AlF$_3$ (aluminum fluoride), PKA on the F sublattice, α-AlF$_3$ structure, PKA bonded to 2 Al, 176-atom cell, T = 0 K, PKA direction [-0.58 -0.37 0.94 1], 82° off the closest bond direction, path passing 0.9 Å from the F atom 2.8 Å downstream, one run with E$_{PKA}$ = 18.8 eV
functional: r²SCAN molecular dynamics
time at which the potential energy reaches its maximum: 59.3 fs
distance between the recoiling atom and its original site at the time of maximum PE: 2.90 Å
Al–Al distance of closest approach in the simulation cell: 3.05 Å
d$_{min}$(Al–F) reached in the cell: 1.53 Å
F–F distance of closest approach in the simulation cell: 1.50 Å

CoCp2 adsorbed on W(110), with half a layer of O in threefold hollows (2×1), adsorbed as the whole molecule, 0.88 per square nanometre
functional: vdW-DF2
remark: not checked against measurements
E$_{ad}$ (negative values indicate attraction to the surface): -1.06 eV

zinc-blende GaP in F-43m, Cd on Ga's site next to Zn on Ga's site, charge -1, spin 1/2, about Cs symmetry, nucleus: P with 2 Ga at 2.31 Å, 1 Zn at 2.36 Å and 1 Cd at 2.55 Å, with the most spin
functional: HSE
remark: the isotropic part lacks core polarization
³¹P isotropic hyperfine interaction a$_{iso}$: 64.7 MHz
³¹P anisotropic hyperfine coupling constant b (A∥ = a + 2b): 122 MHz

h-BN, C atom occupying a B lattice site (CB), at the measured lattice, charge -1, atom: B with 3 N at 1.43 to 1.46 Å, 2.5 Å from the defect
functional: r²SCAN
QTAIM atomic charge of B in the ground state: 2.20 e
change in B Bader charge relative to the perfect crystal: -0.02 e

chlorinated α-Al$_2$O$_3$(0001) surface with 5.1 nm⁻² terminal Cl and 5.1 nm⁻² bridging OH, C atom (in C4H10AlO; bonded to 3 H and C; 1.4 Å above the adsorbate-free surface's top heavy atom) of the adsorbed product of the step O-H* + AlMe2(OiPr) → O-AlMe(OiPr)* + CH4, adsorbate coverage of 0.73 per nm²
functional: r²SCAN+rVV10
remark: the product may have lower forms
C–H bond length: 1.09 Å
bond length d(C-C): 1.51 Å

(Be, Ge)-codoped w-GaN with Be on 25% and Ge on 25% of cation sites, fully relaxed, single Ga$_{24}$Be$_{12}$Ge$_{12}$N$_{48}$ SQS, single domain
functional: r²SCAN+rVV10
remark: this method missed its lab check
piezoelectric charge constant d33: 1.6 pm/V
piezoelectric charge constant d31: -0.8 pm/V
piezoelectric charge constant d15: -1.7 pm/V
film piezoelectric modulus d33,f under substrate clamping, along c: 1.27 pm/V

bilayer of GaSe-type Ga2SSe (S-Ga-Ga-Se from the bottom) on SnS2 in AbC AbbA stacking, anion positions in capital letters, lowest plane first, strained to remove the lattice mismatch
functional: LDA
remark: not checked against measurements
valence band maximum with respect to the top-surface vacuum level: -5.944 eV
conduction band minimum relative to the top vacuum level: -5.126 eV

Ti substituting for Co at the Σ9 (221)[1-10] symmetric tilt grain boundary in fluorite CoSi2, 0.79 solute atoms per nm²
functional: r²SCAN
smallest distance between an titanium atom and any silicon atom: 2.53 Å
smallest distance between an titanium atom and any cobalt atom: 2.71 Å
Bader partial charge on the Ti solute: 1.35 e
segregation-induced normal expansion of the grain boundary, relative to the undecorated boundary: -0.04 Å